First-principles data

Calculations on a surface O atom (bonded to 2 Hf, and to Hf of the adsorbate; 0.6 Å below the adsorbate-free surface's top heavy atom; one of 2 alike) beside the adsorbed product of the step O-Hf(C5H5)(NMe2)2* + H2O → O-Hf(C5H5)(NMe2)(OH)* + HNMe2 (earlier: HfCp(NMe2)3 binds at O-H and loses NMe2 as HNMe2) on hydroxylated monoclinic HfO2(001), with 7.6 bridging OH per nm² (coverage 0.95 per nm²) with r2SCAN on r2SCAN+rVV10 geometries (remark: the product may have lower forms) yield a ground-state partial charge on O from Bader analysis of -1.30 e, a Bader charge of O with the core hole (hole charge included) of -0.79 e and a range of initial-state O 1s core-level shifts among like atoms (max − min) of 0.16 eV.

Calculations on a surface O atom (bonded to Si, and to Si of the adsorbate; 0.3 Å below the adsorbate-free surface's top heavy atom) beside the adsorbed product of the step O-SiHMe2* + O3 → O-SiMe2(OOOH)* (earlier: SiH2Me2 binds at O-H and loses H as H2) on α-cristobalite SiO2(101) with 4.9 single silanols per nm² (coverage 0.61 per nm²) with r2SCAN on r2SCAN+rVV10 geometries (remark: the product may have lower forms) yield a ground-state partial charge on O from Bader analysis of -1.64 e and a Bader charge of O with the core hole (hole charge included) of -0.92 e.